Within DFT (r2SCAN), Y6PtP2S3 (C2/m) is found to have a CIELAB lightness of 55, a CIELAB red-green coordinate a* of 12, a CIE 1976 b* coordinate of -2 and a metric chroma C*_ab of 12.

Ba2CuAg3Sb4 (P-4m2) was studied in r2SCAN+rVV10, where its CIELAB lightness equals 70, its CIELAB red-green coordinate a* equals -1, its CIE 1976 b* coordinate equals -7 and its metric chroma C*_ab equals 7.

Ag8Al2Sn (C2/m) was studied in DFT (r2SCAN), where its CIELAB lightness equals 86, its CIELAB red-green coordinate a* equals 1, its CIE 1976 b* coordinate equals 2 and its metric chroma C*_ab equals 3.

Within DFT (r2SCAN), V3Mo3Ge2 (R32) is found to have a CIELAB lightness of 82, a CIELAB red-green coordinate a* of 0.00, a CIE 1976 b* coordinate of 1 and a metric chroma C*_ab of 1.

Y2Ni2Ir5 (R-3m) was studied in DFT (r2SCAN), where its CIELAB lightness equals 84, its CIELAB red-green coordinate a* equals 1, its CIE 1976 b* coordinate equals 1 and its metric chroma C*_ab equals 2.

SrCa2Pd2 (C2/c) was studied in DFT (r2SCAN), where its CIELAB lightness equals 77, its CIELAB red-green coordinate a* equals 3, its CIE 1976 b* coordinate equals 13 and its metric chroma C*_ab equals 13.

Zr2AuN (Cmcm) was studied in DFT (r2SCAN), where its CIELAB lightness equals 79, its CIELAB red-green coordinate a* equals -2, its CIE 1976 b* coordinate equals 10 and its metric chroma C*_ab equals 10.

Within DFT (r2SCAN), Sc3ZrP4 (Cmmm) is found to have a CIELAB lightness of 69, a CIELAB red-green coordinate a* of -3, a CIE 1976 b* coordinate of -2 and a metric chroma C*_ab of 4.

Within DFT (r2SCAN), Sc3CoAl3Ge2 (P-62m) is found to have a CIELAB lightness of 75, a CIELAB red-green coordinate a* of 1, a CIE 1976 b* coordinate of -3 and a metric chroma C*_ab of 3.

LaB2C (Pbam) was studied in DFT (r2SCAN), where its CIELAB lightness equals 69, its CIELAB red-green coordinate a* equals -1, its CIE 1976 b* coordinate equals 5 and its metric chroma C*_ab equals 6.

Ti5Ni2Ge (I4/mcm) was studied in DFT (r2SCAN), where its CIELAB lightness equals 76, its CIELAB red-green coordinate a* equals 3, its CIE 1976 b* coordinate equals -3 and its metric chroma C*_ab equals 4.

Within DFT (r2SCAN), Mg2Ir5B2P (P4/mbm) is found to have a CIELAB lightness of 73, a CIELAB red-green coordinate a* of 0.00, a CIE 1976 b* coordinate of -2 and a metric chroma C*_ab of 2.

La2Ir2Sn (C2/c) was studied in DFT (r2SCAN), where its CIELAB lightness equals 75, its CIELAB red-green coordinate a* equals 1, its CIE 1976 b* coordinate equals 1 and its metric chroma C*_ab equals 2.

Within DFT (r2SCAN), Sr6Au5P (Immm) is found to have a CIELAB lightness of 72, a CIELAB red-green coordinate a* of -1, a CIE 1976 b* coordinate of 12 and a metric chroma C*_ab of 12.

Within DFT (r2SCAN), Co4ZnGa11 (P2/m) is found to have a CIELAB lightness of 75, a CIELAB red-green coordinate a* of 0.00, a CIE 1976 b* coordinate of -2 and a metric chroma C*_ab of 2.

La2C2F (C2/c) was studied in DFT (r2SCAN), where its CIELAB lightness equals 72, its CIELAB red-green coordinate a* equals -7, its CIE 1976 b* coordinate equals 13 and its metric chroma C*_ab equals 15.

La6P5S (C2/m) was studied in r2SCAN+rVV10, where its CIELAB lightness equals 62, its CIELAB red-green coordinate a* equals 1, its CIE 1976 b* coordinate equals 3 and its metric chroma C*_ab equals 3.

YRhSb (P-62m) was studied in DFT (r2SCAN), where its CIELAB lightness equals 72, its CIELAB red-green coordinate a* equals 0.00, its CIE 1976 b* coordinate equals -1 and its metric chroma C*_ab equals 1.

Within r2SCAN+rVV10, La2Y3ScTe6 (C2/m) is found to have a CIELAB lightness of 52, a CIELAB red-green coordinate a* of 19, a CIE 1976 b* coordinate of 14 and a metric chroma C*_ab of 23.

Ti4InSnN2 (P-6m2) was studied in DFT (r2SCAN), where its CIELAB lightness equals 78, its CIELAB red-green coordinate a* equals -1, its CIE 1976 b* coordinate equals 6 and its metric chroma C*_ab equals 6.

CaNi4Ga4 (P42/nmc) was studied in DFT (r2SCAN), where its CIELAB lightness equals 76, its CIELAB red-green coordinate a* equals 1, its CIE 1976 b* coordinate equals 9 and its metric chroma C*_ab equals 9.

Ca2Ru2SnSi (P4mm) was studied in DFT (r2SCAN), where its CIELAB lightness equals 72, its CIELAB red-green coordinate a* equals 2, its CIE 1976 b* coordinate equals 6 and its metric chroma C*_ab equals 6.

Within DFT (r2SCAN), scandium (Sc) (P63/mmc) is found to have a CIELAB lightness of 75, a CIELAB red-green coordinate a* of 3, a CIE 1976 b* coordinate of -1 and a metric chroma C*_ab of 3.

Within DFT (r2SCAN), ZrNb2Al (Cmcm) is found to have a CIELAB lightness of 79, a CIELAB red-green coordinate a* of 2, a CIE 1976 b* coordinate of 5 and a metric chroma C*_ab of 5.